Q: What does DFT-PBEsol give for Nb_Ta (6-fold site) in TaMoN2 [P-6] (11.1% Nb substitution)?
A: The density of states N(E) averaged over approximately EF ± 0.4 eV is 0.496 states/eV per atom.